Computed values

With PET-OMat-S (machine-learned potential), we obtain for the (100) tetragonal Ga2Ni2Ca surface (P4/nmm) (8.2 Å thick layer) a surface energy γ of 1.0 J m⁻².

Calculations on the (110) orthorhombic Nb3SiN surface (Cmcm) (12.5 Å thick layer) with PBEsol yield a surface energy γ of 2.7 J m⁻².

With BEEF-vdW, we obtain for the (100) monoclinic CrMo8W2 surface (C2/m) (15.3 Å thick layer) (remark: doubtful: it includes the strain energy of another functional's geometry) a surface energy γ of 3.6 J m⁻².

With PET-OMAD-S (machine-learned potential), we obtain for the (010) monoclinic Mo2AsS2 surface (P21/m) (7.9 Å thick layer) a surface energy γ of 1.4 J m⁻².